First-principles data

DFT (LDA) gives CdHfF6 (Fm-3m) a calculated minimum direct band gap of 5.901 eV.

CAM-B3LYP gives AuTlBr4 (C2/m) (-0.75% biaxial strain in the (010) plane) a calculated energy gap of 4.04 eV.

AM05+U gives ZrPd2O6 (P-31m) (remark: doubtful) a ⟨ε_∞⟩ of 10.24 and an orientationally averaged refractive index in the long-wavelength limit of 3.200.

DFT (r2SCAN) gives SnGe2SiS8 (P-4) a formation energy of -0.51 eV atom⁻¹.

PET-OMAD-S (machine-learned potential) gives Mg4Te5O3 (R3) (remark: doubtful: the cell and its end members may not have kept one structure) an alloy formation enthalpy from the Pa-3 parent compounds MgO2 and MgTe2 of 60.65 meV per atom.

hybrid DFT (HSE06) gives BaSr2Ca3 (P4/mmm) a calculated energy gap of 0.00 eV.

DD-PBE0+SOC gives AcHgO6I (P312) (biaxially strained by -3% in the (0001) plane) a calculated minimum direct band gap of 4.159 eV.

PBEsol+SOC gives MoNi3 (I4/mmm) (on the lattice of MoPt3) a net spin moment of 0.00 Bohr magnetons per atom.

hybrid DFT (HSE06) predicts that In4AlPSb4 (R3m) has a formation energy of -0.20 eV atom⁻¹.

DFT (LDA) predicts that Ga2At3 (I41/amd) (remark: without LO-TO splitting) has a highest Γ-point phonon frequency of 128 cm⁻¹.

DFT (r2SCAN) gives Rh5Sn (Cmmm) a density of electronic states g(E) within roughly 0.4 eV on either side of the Fermi level of 1.133 states/eV per atom.

DFT-PBEsol gives TaRuCoZn (F-43m) a minimum optical phonon frequency ω_min at the Γ point (imaginary modes negative) of 174.9 cm⁻¹.